With DFT-r2SCAN, we obtain for monoclinic Sr2VO4F [P2_1/c, No. 14] a formation energy of -3.29 eV/atom.
Calculations on tetragonal Li2Ba4ScOsO6F6 [I4/mmm, No. 139] with r²SCAN+rVV10 yield a density of 6.36 g/cm³, an energy above competing phases of 33 meV/atom and a cohesive energy of 5.69 eV/atom.
Calculations on monoclinic Sn2SiO6 [P2_1, No. 4] with r²SCAN+rVV10 yield a formation energy of -2.25 eV/atom.
Calculations on trigonal Li2CoN [P-3m1, No. 164] with DFT-r2SCAN yield a density of 3.34 g/cm³, an energy above competing phases of -18 meV/atom and a cohesive energy of 3.55 eV/atom.
Calculations on monoclinic Cd2Zn5Fe2S10 [P2_1, No. 4] with r²SCAN+rVV10 yield a shear modulus of 23 GPa and a Young's modulus of 60 GPa.
Calculations on tetragonal Fe5CoGaGe [P4/mmm, No. 123] with DFT-r2SCAN yield a density of 8.18 g/cm³, an energy above competing phases of 39 meV/atom, a cohesive energy of 4.45 eV/atom and a states at Fermi level of 0.48 per eV per atom.
Calculations on orthorhombic YRu2O5 [Pnma, No. 62] (no spin) with r²SCAN+rVV10 yield a formation energy of -2.00 eV/atom.
With DFT-r2SCAN, we obtain for GaNbWO6 [P-421m] a theoretical least direct gap of 1.12 eV.
With DFT-r2SCAN, we obtain for rhombohedral Rb8C2I3Br3 [R-3m, No. 166] a bulk modulus of 13 GPa.
With DFT-r2SCAN, we obtain for tetragonal Mg2Ta7V2Be32C26 [P4/mmm, No. 123] a density of 6.01 g/cm³, an energy above competing phases of 30 meV/atom, a cohesive energy of 5.97 eV/atom and a states at Fermi level of 0.10 per eV per atom.
With DFT-r2SCAN, we obtain for the (101) surface of K8Ag2MoS8 [Cc] a surface energy of 0.20 J/m2.
Calculations on monoclinic Zn4CO [Pm, No. 6] with DFT-r2SCAN yield a net magnetic moment of 0.00 μB/atom.